DFT results

selenium diffusion in bulk face-centered cubic silver; r2SCAN meta-GGA (remark: this method missed its lab check); migration barrier of the pair of substitutional Se and a vacancy on Ag sites 0.61 eV